r2SCAN+rVV10 run on tetragonal HfTiIr2Ni4Ge4 (space group I4mm) (remark: doubtful: the cell and its end members may not have kept one structure) finished: energy of mixing from TiIrNi2Ge2 and HfIrNi2Ge2 in the P4mm structure = 3.830 meV/atom